Computed values

ferroelectric orthorhombic HfO2, diffusion of interstitial tantalum, path: the lowest for long-range travel along one line, charge +2 / HSE06 hybrid DFT (remark: depends on the cell's size; a rival form or path lies close; not checked against measurements) / migration volume (positive if pressure raises the barrier): 5.2 Å³
3C-SiC, diffusion of interstitial silver, path: the lowest for long-range travel, charge +1 / HSE06 hybrid DFT (remark: a rival form or path lies close; not checked against measurements) / migration volume (positive if pressure raises the barrier): 0.8 Å³ / slope of the migration barrier with tensile biaxial strain in the (001) plane (minimum over orientations): -27 meV/% / slope of the migration barrier with tensile biaxial strain in the (001) plane (maximum over orientations): -10 meV/% / slope of the migration barrier with tensile strain under uniaxial stress along [110] (minimum over orientations): -147 meV/% / slope of the migration barrier with tensile strain under uniaxial stress along [110] (maximum over orientations): 118 meV/%
c-Si, diffusion of interstitial aluminum, path: the lowest for long-range travel, charge +1 / HSE06 hybrid DFT (remark: a rival form or path lies close; the same calculation in r2SCAN missed its lab check) / migration volume (positive if pressure raises the barrier): 1.6 Å³ / slope of the migration barrier with tensile biaxial strain in the (001) plane (minimum over orientations): -12 meV/% / slope of the migration barrier with tensile biaxial strain in the (001) plane (maximum over orientations): -12 meV/% / slope of the migration barrier with tensile strain under uniaxial stress along [110] (minimum over orientations): -47 meV/% / slope of the migration barrier with tensile strain under uniaxial stress along [110] (maximum over orientations): 35 meV/%
wurtzite AlN [P63mc], Hf migration by the interstitial mechanism, path: the lowest for long-range travel within one plane, charge +2 / DFT (PBEsol) (remark: a rival form or path lies close; not checked against measurements) / migration volume (positive if pressure raises the barrier): -0.2 Å³ / slope of the migration barrier with tensile biaxial strain in the (001) plane: -64 meV/% / slope of the migration barrier with tensile strain under uniaxial stress along [100] (minimum over orientations): -63 meV/% / slope of the migration barrier with tensile strain under uniaxial stress along [100] (maximum over orientations): 41 meV/%
C [No. 227], diffusion of interstitial arsenic, path: the lowest for long-range travel, charge +1 / r2SCAN meta-GGA (remark: a change of spin could lower the barrier; this method missed its lab check) / migration volume (positive if pressure raises the barrier): 0.8 Å³ / slope of the migration barrier with tensile biaxial strain in the (001) plane (minimum over orientations): -289 meV/% / slope of the migration barrier with tensile biaxial strain in the (001) plane (maximum over orientations): 206 meV/% / slope of the migration barrier with tensile strain under uniaxial stress along [110] (minimum over orientations): -149 meV/% / slope of the migration barrier with tensile strain under uniaxial stress along [110] (maximum over orientations): 119 meV/%
HfZrO4 [No. 7], diffusion of interstitial chromium, an ordered alloy, path: the lowest for long-range travel along one line, charge +3 / HSE06 hybrid DFT (remark: a rival form or path lies close; not checked against measurements) / migration volume (positive if pressure raises the barrier): -3.3 Å³
BN [No. 216], diffusion of interstitial tungsten, path: the lowest for long-range travel, charge +2 / r2SCAN meta-GGA (remark: a rival form or path lies close; not checked against measurements) / migration volume (positive if pressure raises the barrier): -2.0 Å³ / slope of the migration barrier with tensile biaxial strain in the (001) plane (minimum over orientations): 43 meV/% / slope of the migration barrier with tensile biaxial strain in the (001) plane (maximum over orientations): 94 meV/% / slope of the migration barrier with tensile strain under uniaxial stress along [110] (minimum over orientations): -21 meV/% / slope of the migration barrier with tensile strain under uniaxial stress along [110] (maximum over orientations): 93 meV/%